DFT results

According to r2SCAN ΔSCF on r2SCAN+rVV10 geometries, a surface Ru atom (bonded to 9 Ru, and to 2 C and Co of the adsorbate; 0.1 Å above the adsorbate-free surface's top heavy atom; one of 2 alike) beside intact adsorbed dicobalt hexacarbonyl tert-butylacetylene on bare Ru(0001) surface (coverage 0.63 per nm²) (remark: its lab check passed, but had no case like this; partly dissociated, with a bond stretched by over 18%) has a Ru 3d5/2 core-level binding energy relative to E<sub>F</sub> (calibrated against one experimental peak) of 279.84 eV, a XPS chemical shift of Ru 3d5/2 from the substrate component of -0.16 eV, an initial-state part of BE(Ru 3d5/2) − BE(substrate Ru 3d5/2) of -0.19 eV and a final-state component of the Ru 3d5/2 CLS (referenced to the substrate line) of 0.03 eV.